When a neutral Nb vacancy in Li2TaNbO6 (R3) (40-atom cell) is calculated with r2SCAN meta-GGA, the net spin magnetisation per cell is 5 μB and the largest local magnetic moment (spin contribution) is 0.959 μB.
When In incorporated on the Sn sublattice in SnMgSb2 (R3m) (substitution level 1/7) is calculated with WC (remark: doubtful: it includes the strain energy of another functional's geometry), the ΔE_sub is 0.0 eV.
We ran DFT (PBE) on NiCoFe (11-20) (P3m1) (film 10.0 angstroms in thickness) and found that its average nearest-neighbor distance ⟨d_NN⟩ is 2.386 angstrom, its z_max − z_min of the slab's atomic positions is 8.065 angstrom and its shortest interatomic distance d_min is 2.339 angstrom.
When Cu incorporated on the Zn sublattice (site 1 of 3) in Zn4Cd3MgO8 (Cm) (dopant: Cu, 12.5%) is calculated with HSEsol, the computed widest gap in the density of states around E_F is 1.862 eV, the computed energy gap between occupied and unoccupied states is 1.862 eV, the net spin magnetisation per cell is 1 μB and the largest local magnetic moment (spin contribution) is 0.748 μB.
When C substituting for N (site 1 of 4) in α-Si3N4 (P31c) (1 in 16) is calculated with DFT (PBE), the unit cell dimension a is 7.857 angstrom, the cell parameter along the c axis is 5.696 angstrom, the mean distance between the dopant and its 3 nearest neighbours is 1.828 angstrom and the relative change in volume per atom is 1.442 %.
When B2 FeTi (110) (film 8.2 angstroms in thickness) is calculated with DFT (PBEsol), the surface formation energy is 2.8 J m⁻².
When a neutral Si self-interstitial in SnSiGe2 (Pm) (supercell size: 24 atoms) is calculated with DFT (PBE), the DOS within ~0.4 eV of E_F is 0.166 states/eV per atom.
When a (110) film of Ge2N2O (about 9 Å thick, with P for the outermost N) is calculated with DFT (PBE), the average nearest-neighbor distance ⟨d_NN⟩ is 1.861 angstrom, the out-of-plane distance between the outermost atoms is 8.740 angstrom and the nearest-neighbour separation between a substitutional atom and the host film is 2.229 angstrom.
When S incorporated on the P sublattice (site 1 of 3) in Al4P3As (Pm) (substitution level 1/12) is calculated with r2SCAN meta-GGA, the unit cell dimension a is 6.390 angstrom, the cell length b is 3.896 angstrom, the cell parameter along the c axis is 6.759 angstrom, the mean distance between the dopant and its 4 nearest neighbours is 2.450 angstrom and the relative change in volume per atom is -0.087 %.
When Ta2AgNaCs4S8 (F222) is calculated with DFT (PBE), the average volume per atom is 35 Å³ per atom.
When a neutral Li interstitial in Zn2SSe (P-4m2) (32-atom cell, from the pure elements) is calculated with DFT (PBE), the defect formation energy is 0.5 eV.
We ran DFT (PBEsol) on F incorporated on the O sublattice (site 3 of 5) in In2GeSiO7 (Cm) (substitution level 1/21) and found that its unit cell dimension a is 6.649 angstrom, its cell length b is 8.863 angstrom, its cell parameter along the c axis is 4.897 angstrom, its mean distance between the dopant and its 2 nearest neighbours is 1.993 angstrom and its relative change in volume per atom is 2.730 %.